{"formula": "ordered Hf0.5Zr0.5O2", "sg": "Pc", "case": "substitutional C impurity at the O site (C_O), on the O site with 1 Hf + 2 Zr neighbours at a mean 2.11 Å, net spin 0 μB at charge 0 and 1 μB at charge -1, in a metastable form at charge -1", "xc": "HSE06", "remark": "one charge is never the lowest (negative U); a lower electronic state was found; one vibration describes it poorly; from an extrapolated curve; such values missed their lab check", "S (q = -1, from the q = 0 geometry)": 83}
{"formula": "baddeleyite-type HfO2", "case": "oxygen–hafnium divacancy (V_O–V_Hf), on the O site with 3 Hf neighbours at a mean 2.08 Å, net spin 0 μB at charge 0 and 1 μB at charge -1, in a metastable form at charge 0", "xc": "r2SCAN", "remark": "one charge is never the lowest (negative U); one vibration describes it poorly; from an extrapolated curve; such values missed their lab check", "S (q = 0, from the q = -1 geometry)": 65, "S (q = -1, from the q = 0 geometry)": 130}
{"formula": "ZnO", "case": "vacancy-In pair (V_O–In_Zn), net spin 0 μB at charge +3 and 1 μB at charge +2, in a metastable form at charge +2", "xc": "DD-r²SCAN", "remark": "one charge is never the lowest (negative U); the pair isn't bound at some charges; one vibration describes it poorly; such values missed their lab check", "S (q = +3, from the q = +2 geometry)": 71, "effective vibrational energy ħΩ of the charge +3 state along the +3/+2 configuration coordinate [meV]": 19, "effective vibrational energy ħΩ of the charge +2 state along the +3/+2 configuration coordinate [meV]": 14}
{"formula": "InGaZnO4", "sg": "P2/m", "case": "vacancy-Zn pair (V_Ga–Zn_Ga), with its cations ordered, net spin 3 μB at charge +1 and 2 μB at charge 0, in a metastable form at charge +1", "xc": "r2SCAN", "remark": "the same atoms are lower as another defect; one charge would lose its carrier to a band; one vibration describes it poorly; from an extrapolated curve; such values missed their lab check", "S (q = +1, from the q = 0 geometry)": 12}